- Ru4NiCu3Al8 (Amm2, No. 38), biaxially strained by -1% in the (010) plane: BEEF-vdW density of electronic states g(E) within roughly 0.4 eV on either side of the Fermi level 0.350 states/eV per atom
- C4H12CdI2N4S4 (Fdd2): rVV10 theoretical density 2.462 g/cc, average nearest-neighbour interatomic distance 1.326 Å, lattice constant a 13.59 Å, b-axis lattice constant 29.00 Å, unit cell dimension c 8.359 Å, mean first-shell distance ⟨R⟩ for the S site 1.677 Å